Computed values

Q: What does HSE06 give for Ge3 N8 Si3 (Pm, monoclinic)?
A: The computed max. energy gap near E<sub>F</sub> is 4.735 eV and the computed energy gap between occupied and unoccupied states is 4.735 eV.

Q: What does PBE give for a neutral Zn-on-Ga antisite in InGaZnO4 (R3m) (28-atom cell) (remark: doubtful: the moment doesn't fit the electron count, so bands are partly filled on this k-mesh)?
A: The computed max. energy gap near E<sub>F</sub> is 1.151 eV and the computed energy gap between occupied and unoccupied states is 0.000 eV.
In experiments on undoped InGaZnO4 (R-3m), the band gap is 3.5 eV (single crystal).

Task: estimate the HSE06 result for a substitutional Cu impurity at the Zn site (6-fold site) in Mn3 O8 Zn2 (P6<sub>3</sub>mc, hexagonal) (1 of 4 replaced) (remark: doubtful).
Answer: computed max. energy gap near E<sub>F</sub> 1.363 eV, computed energy gap between occupied and unoccupied states 0.665 eV, total spin magnetic moment of the cell 17 Bohr magnetons and maximum local spin moment 2.994 Bohr magnetons

Task: estimate the r2SCAN result for Al2 Ga1 P3 (P3m1, trigonal).
Answer: computed max. energy gap near E<sub>F</sub> 1.889 eV and computed energy gap between occupied and unoccupied states 1.889 eV